Compound; Space group; Case; Theory; Remark; Result
CH2CH2I adsorbed on Ir(111) precovered with 7.8 Cl per nm²; -; 1.03 nm² cell; optB88-vdW//rev-vdW-DF2; "the same calculation in rev-vdW-DF2 missed its lab check on clean surfaces; the search may have missed a lower arrangement of the layer"; "ΔE_form with CH4, HI and H2 gases as the energy reference 1.86 eV; shift in adsorption energy vs. the clean surface (positive if weaker) 1.46 eV"
amorphous In-Ga-Zn oxide (In:Ga:Zn = 2:3:1); -; "O atom (bonded to 2 In and 1 Ga; 3.11 Å from the defect) at an O vacancy (charge +2; the missing O was bonded to 2 In and 2 Ga; nearest metals Ga at 2.1 Å, In at 2.3 Å, Ga at 2.4 Å, In at 2.7 Å and Ga at 3.3 Å)"; DFT-r2SCAN; "such values missed their lab check; a learned potential made the glass"; "¹⁷O NMR quadrupolar coupling parameter C_Q -4.50 MHz; η (EFG) 0.75"
gaseous CoI2; -; name: cobalt diiodide; binary-encounter-Bethe (BEB) theory on G0W0 levels//ωB97X-D3(BJ); not checked against measurements; "total ionisation cross section σ_ion for 10 eV electrons 0.00490 Å²; total ionisation cross section σ_ion for 12 eV electrons 1.43 Å²; total ionisation cross section σ_ion for 15 eV electrons 4.03 Å²; total ionisation cross section σ_ion for 20 eV electrons 7.37 Å²; total ionisation cross section σ_ion for 30 eV electrons 11.3 Å²; total ionisation cross section σ_ion for 50 eV electrons 13.6 Å²"
gallium arsenide; -; Li–Si complex (Li(i)–Si(As)), charge 0, atom: Si with 4 Ga at 2.38 to 2.42 Å and 1 Li at 2.46 Å, part of the defect; r2SCAN ΔSCF; "such values missed their lab check; one k-point can split like atoms by about 0.3 eV; the frozen core may make Si's shifts 10 to 20% too large"; "Si 2p BE shift referenced to the silicon-on-gallium defect with charge +1 -2.59 eV; initial-state component of the Si 2p XPS chemical shift, referenced to silicon substituting for gallium in the +1 charge state -2.53 eV; core-hole screening contribution to the Si 2p binding-energy shift with respect to substitutional Si_Ga with charge +1 -0.06 eV"
Fd-3m germanium host with titanium impurities at 3.12% occupancy of the Ge site (1.4×10²¹ cm⁻³); -; periodic charge-neutral doping, pristine r2SCAN lattice constants, SOC not included, using the L-valley conduction band edge; HSE06 on r2SCAN geometries; not checked against measurements; number of delocalized host-band carriers per dopant atom 0.00
gas-phase insertion pathway from AlH(CH3)2 + SiHCl to Al(SiH2Cl)(CH3)2; -; -; ωB97X-D3(BJ); -; "Hirshfeld charge at the Al center of the product 0.51 e; Hirshfeld charge at the Si center of the product 0.15 e"
Co; Fm-3m; free-standing 4 nm thick (111) film, 20 atomic layers, 300 K, current along [1-21]; RPBE on rescaled PBEsol geometries; "not checked against measurements; a lower magnetic state may have been missed"; "Sharvin conductance per width G_Sh/W at a Fermi-level offset of -0.2 eV 59.5 G₀/nm; Sharvin conductance per width G_Sh/W at a Fermi-level offset of -0.1 eV 62.3 G₀/nm; Sharvin conductance per width G_Sh/W at a Fermi-level offset of +0.1 eV 67.5 G₀/nm; Sharvin conductance per width G_Sh/W at a Fermi-level offset of +0.2 eV 71.2 G₀/nm"
near-interface O interstitial at Al2SiO5 on GaN(0001); -; 0.0 Å into the amorphous Al2SiO5 from interface 2, the N face, (000-1), of GaN against Al2SiO5, bonded to 1 Al + 3 Ga at charge +2, bonded to 1 Ga + 2 Si at charge -2; DFT-HSE06; "one site in one model; includes a wider rearrangement of the stack; the defect moves or rebonds away from this site; its depth differs with its charge; this method missed its lab check"; "E_t − E_v (+2/0), GaN 1.52 eV; depth of the (+2/0) level below the GaN conduction band minimum 1.69 eV; E(+2/0) − E_V, with E_V of amorphous Al2SiO5 2.46 eV; E_C − E_t (+2/0, a-Al2SiO5) 3.25 eV"
amorphous Ga-Zn-O with Ga:Zn = 1:5; -; O atom (bonded to 4 Zn at 1.87 to 2.12 Å), defect-free quenched configuration #6; HSE06 on r2SCAN geometries; "such values missed their lab check; a learned potential made the glass"; ¹⁷O NMR quadrupolar coupling parameter C_Q 2.53 MHz
interstitial C in a stack of monoclinic HfO2(010) between TiN(001) electrodes with 3.7 more O per nm²; -; in the electrode's outer plane at interface 1, 9.4×10¹³ per cm²; DFT-HSE06; one site in one model; charge state of the C atom by Bader charge partitioning -0.71 e
Zr in place of one Si atom in the top plane of the Co/Si-terminated CoSi(100) surface; -; -; r2SCAN+rVV10 on rescaled rev-vdW-DF2 geometries; "the same calculation in rev-vdW-DF2 missed its lab check on pure metals; the slab may have a lower magnetic state; the clean slab may be magnetic"; substitution energy of Zr for Si relative to bulk Zr and bulk Si 0.04 eV
Si(100)-(2×1):H with one H bonded to each Si of every dimer; -; "band of the Si-H stretch of SiH bonded to three Si (the 2nd highest in wavenumber of 3 such; 2 modes per cell) at the reacting site after the step Si-H* + Ir(acac)3 → Si-Ir(acac)2* + Hacac, simulation cell of 1.2 nm²"; rev-vdW-DF2; the product may have lower forms; intensity-weighted average harmonic wavenumber 2138 cm-1